fluorine-terminated (0001) surface of α-quartz SiO2 (9.7 F atoms per nm²), etch step (*O)SiF3 + HF(g) + H2O(g) → *OH + H2O(g) + SiF4(g) (HF breaking the last Si-O back bond, with H2O as the proton's relay; once the site has reacted with 1 HF), 1.44 nm² cell / r2SCAN+rVV10 (remark: the saddle covers only a later part of the step) / Si-F distance at the transition state (a bond that the reaction forms) 1.63 Å / O-H distance at the transition state (a bond that the reaction forms, shorter of two) 1.06 Å / O-H distance at the transition state (a bond that the reaction forms, longer of two) 1.84 Å / F-H distance at the transition state (a bond that the reaction breaks) 3.39 Å / O-H distance at the transition state (a bond that the reaction breaks) 1.00 Å / Si-O distance at the transition state (a bond that the reaction breaks) 1.80 Å